Calculated properties

## amorphous HfO2 with 6.7 OH/nm², reaction O-H* + Hf(NMe2)4 → O-Hf(NMe2)3* + HNMe2 (Hf(NMe2)4 = tetrakis(dimethylamido)hafnium) at a full inhibitor layer of trimethoxy(propyl)silane (bound by Si(nPr)(OMe)3 + H* → SiC5H13O2* + CH4O; 2.5 per nm²), less one molecule per cell,, in-plane cell area 1.19 nm², pressure of the gas 10 Pa
transition-state theory on rev-vdW-DF2//r²SCAN+rVV10 results
remark: not checked against measurements; from a constrained structure, not a true saddle; one patch of a glass that a learned potential made; the top may be a constrained point on the way into the layer; with estimated vibrations
k_B T² d ln k/dT for the reaction from the adsorbed state at 250 °C: 0.88 eV
decadic logarithm of the rate coefficient in s⁻¹ for reaction out of the adsorbed state at 250 °C: -1.0
lg(k_rev/s⁻¹), T = 250 °C: 7.2
log10 of the fraction of impinging molecules that react at 250 °C: -13.6

## amorphous-phase TiO2, reaction Ti-O + NH3 → Ti-NH2 + H-O of one molecule with one Ti-O bond, on average for 3 bonds taken as representative
r²SCAN on r²SCAN+rVV10 geometries results
remark: barely checked against measurements; a learned potential made the glass; probably about 0.2 eV too low, to judge by coupled cluster on molecules; the search is unsure in glasses with a metal; at some sites the attacked bond doesn't fully break
E(TS) − E(free molecule) − E(empty glass): 2.54 eV

## gas-phase reaction SbH2F → SbH + HF
r²SCAN-D4//PBE0-D3(BJ) results
remark: not checked against measurements
enthalpy of reaction at 298 K: 122.7 kJ/mol

## wet-etch step in which aqueous F⁻ together with NH4⁺ breaks the Si-O bond of Si(OH)3-OSi(OH)3 (cluster model for SiO2), explicit solvation by 3 extra waters, 1 molar etchant in preassociated form, associative channel
LC-ωPBE-D3(BJ)/SMD//B3LYP-D4 results
remark: this method missed its lab check
ΔG(separated reactants → reactant complex) at 25 °C: 1.6 kJ/mol
Gibbs free energy change at 25 °C from the separated reactants to transition state 1 (Si-F bond-forming step): 32.7 kJ/mol
G(adduct intermediate) − G(separated reactants) at 25 °C: 15.1 kJ/mol
Gibbs energy at 25 °C of the second transition state, where the silicon–oxygen bond breaks, referenced to infinitely separated reactants: 55.4 kJ/mol
relative free energy of the product complex (PC) at 25 °C, with the sum of the isolated reactants set to zero: 27.9 kJ/mol

## aqueous-phase hydrolysis of the Si-O linkage by H3O⁺ in the Si(CH3)3-OSiH3 cluster representing a low-κ organosilicate dielectric, explicit solvation by 3 extra waters, 1 molar etchant, direct channel, not via an adduct
ωB97M-V/SMD//B3LYP-D4 results
remark: this method missed its lab check; probably too high, as the hydronium must stay beside the bond
electronic energy ΔE of the prereaction complex referenced to the free reactants: -27.1 kJ/mol
electronic energy of the transition state relative to the separated reactants (Si-O forms, Si-O breaks and 2 H transfers): 39.5 kJ/mol
electronic energy of the exit-channel complex relative to the separated-reactant asymptote: -16.0 kJ/mol

## silanol-terminated SiO2(101) in the α-cristobalite structure, α_OH = 4.9 OH/nm² (single silanols only), reaction O-SiH3* + O3 → O-SiH2(OOOH)* (oxidant's insertion; following O-H* + SiH3(NiPr2) → O-SiH3* + HNiPr2; the grafted Si is bonded to one O of the surface), in-plane supercell area 1.63 nm²
transition-state theory on HSE06-D3(BJ)//r²SCAN+rVV10 results
remark: not checked against measurements; one determinant describes ozone poorly
log₁₀ of the rate of crossing the barrier from the gas, per free site, in s⁻¹, at p = 1 Torr and T = 100 °C: 0.2
log₁₀ of the rate of crossing the barrier from the gas, per free site, in s⁻¹, at p = 1 Torr and T = 200 °C: 0.7
log₁₀ of the rate of crossing the barrier from the gas, per free site, in s⁻¹, at p = 1 Torr and T = 300 °C: 1.0
log₁₀ of the rate of crossing the barrier from the gas, per free site, in s⁻¹, at p = 1 Torr and T = 400 °C: 1.3
log10 k (s⁻¹) for barrier crossing from the adsorbed state, 100 °C: 7.8
log10 k (s⁻¹) for barrier crossing from the adsorbed state, 200 °C: 8.7

## amorphous Al2O3 with 7.2 OH/nm², reaction PhSH → SPh* + H* (by S-H scission; PhSH = benzenethiol), in-plane cell area 1.11 nm²
r²SCAN+rVV10 results
remark: one patch of a glass that a learned potential made; the slab has a lower form
d_TS(H–O) of the bond formed in the reaction: 1.25 Å
d_TS(S–Al) of the bond formed in the reaction: 2.46 Å
d_TS(S–H) of the bond cleaved in the reaction: 1.66 Å
lower bound on the imaginary frequency of the transition state: 889 1/cm

## pristine TiN(100), ordered monolayer of the phosphonic acid C12H27O3P (R-PO(OH)2 → RPO3H* + ½ H2, R = dodecyl)
optB88-vdW on rev-vdW-DF2 geometries results
remark: not checked against measurements; a small difference, which magnifies errors
energy change per molecule added on taking the packing density from 3.20 to 3.74 per nm² (negative if energy is released): -4.7 eV
energy change per molecule added on taking the packing density from 3.74 to 4.48 per nm² (negative if energy is released): -5.2 eV

## wurtzite Al0.67Sc0.33N with 2.08% Mg and 2.08% Hf on the cation sublattice, unstressed, one Al30Sc16HfMgN48 SQS, uniform polarity inversion across the flat-layer hexagonal state
HSE06 on r²SCAN+rVV10 geometries results
remark: not checked against measurements
switching barrier E_b: 67.4 meV per formula unit

## the reaction chain-C6* → 2 CCC* on Al/Co-terminated CoAl(110), chain-C6: a chain of bare carbon atoms
harmonic transition-state theory on optB88-vdW//rev-vdW-DF2 results
remark: the same calculation in rev-vdW-DF2 missed its lab check on barriers
200 °C forward rate constant, log10(k/s⁻¹): -6.6
300 °C forward rate constant, log10(k/s⁻¹): -3.4
400 °C forward rate constant, log10(k/s⁻¹): -1.1

## Al at the grain boundary of a Σ3 (112)[1-10] symmetric tilt bicrystal of fcc Ir, substitutional at Ir site, 1.38 solute atoms/nm²
PBEsol + Landauer transport results
remark: the same calculation in r2SCAN missed its lab check on pure metals' clean boundaries; may not be converged
added area-specific resistance vs. the undoped boundary: 0.074 fΩ m²
AR: 0.637 fΩ m²
electron reflection coefficient R (mean): 56.2 %
ballistic Landauer conductance per unit area: 0.8819 ×10¹⁵ S/m²

## gaseous Rh(O2CH), name: (formato)rhodium
binary-encounter-Bethe (BEB) theory on Hartree-Fock orbitals with an ωB97M-V threshold results
remark: not checked against measurements; Hartree-Fock's electronic state may differ from DFT's
peak total electron-impact ionisation cross-section: 10.5 Å²
electron energy E_max at peak ionization cross section: 88 eV

## Si0.5Ge0.5(100)-(2×1) at 1 ML H coverage (one H on each dimer atom), band of the symmetric N-C stretch of CH3 bonded to N (mixed with the rock of CH3 bonded to N; 3 modes per cell) at the reacting site after the step Si-H* + Hf(NMe2)4 → Si-Hf(NMe2)3* + HNMe2, 1.2 nm² per periodic cell
r²SCAN+rVV10 results
remark: one random arrangement of the alloy; the product may have lower forms
mean internuclear distance r of the bonds taking part in the stretch: 1.450 Å
bond-projected interatomic force constant in Cartesian coordinates: 20.1 eV/Å²
proportion of the band due to the named motion: 52 %

## InGaZnO4 with an amorphous structure, Zn atom (neighbours O at 1.86 and 1.92 Å; nearest metal Ga at 2.70 Å; 1.83 Å from the defect) with the most spin in its sphere at an O vacancy (charge +1; the missing O was bonded to 1 Ga and 2 Zn; nearest metals Zn at 1.8 Å, Ga at 1.8 Å, Zn at 2.3 Å, Zn at 2.6 Å and Zn at 3.2 Å)
HSE06 on r²SCAN geometries results
remark: not checked against measurements; a learned potential made the glass; it may ionize in a larger cell; the isotropic part lacks core polarization; this form is never the stable one in HSE06
isotropic part of the ⁶⁷Zn hyperfine interaction: 342 MHz
principal value of A(⁶⁷Zn) with the smallest magnitude: 330 MHz
⁶⁷Zn hyperfine principal value (intermediate in magnitude): 335 MHz
largest-magnitude ⁶⁷Zn A-tensor principal component: 361 MHz

## CoSi2 (Fm-3m), free-standing (100) nanofilm (thickness 3.1 nm), 23-layer slab, Si-terminated on both sides
DFT-r2SCAN results
g(E_F), electronic density of states per atom at the Fermi level: 0.341 states/(eV atom)

## the reaction 3 NbSi2(s) + NbH3Cp2(g) → 4 NbC(s) + 6 SiC(s) + 13/2 H2(g)
rev-vdW-DF2 results
remark: this method missed its lab check, putting depositions too far uphill
reaction energy from total electronic energies: -4.30 eV
ΔG_rxn (200 °C, each gas at 1 bar): -8.29 eV
ΔG_rxn (300 °C, each gas at 1 bar): -8.86 eV
ΔG_rxn (400 °C, each gas at 1 bar): -9.45 eV